Computed values

Q: What does rev-vdW-DF2 give for Si2Cl6/MoSi2(110) (tetragonal phase, Mo/Si-terminated)?
A: The smallest bond length between Cl of the adsorbate and Mo of the surface is 2.58 Å, the smallest bond length between Si of the adsorbate and Mo of the surface is 2.58 Å, the shortest adsorbate-surface Si-Si bond length is 2.91 Å, the r_max(Cl–Si), adsorbate-internal bonds is 2.44 Å and the Si-Si bond length of the adsorbed species is 2.40 Å.